Computed values

Within PET-OMAD-S (machine-learned potential), Mg3 Y1 Zn4 [#123] is found to have a bulk modulus of 56 GPa.
Cu1 Ga1 Zn2 [#123] was studied in HSE06, where its density of states within about 0.2 eV of the Fermi level equals 0.212 states/eV per atom.
Cs1 F6 Hg1 Na1 [#156] was studied in r2SCAN, where its density equals 4.564 g/cm³, its mean distance to the nearest neighbour equals 2.205 Å and its lattice constant a equals 5.992 Å.
Within r2SCAN+D3(BJ), Sn3Ge2Pb [I-4m2] is found to have a volume of 31.4 Å³ per atom.
Mo1 Rh3 Ru3 W1 [#38] was studied in LDA (remark: doubtful: it includes the strain energy of another functional's geometry), where its formation energy equals -0.20 eV per atom.
Cu2CoSiSe4 [I-42m] was studied in r2SCAN, where its net magnetic moment equals 0.00 μB per atom.
Al1 Ga2 P2 Sb1 [#8] (ε_biax = +2% in the (100) plane) was studied in HSE06, where its calculated smallest direct gap equals 1.552 eV.
Within revTPSS, Pd3 Te2 [#155] is found to have a density of states within about 0.2 eV of the Fermi level of 0.322 states/eV per atom.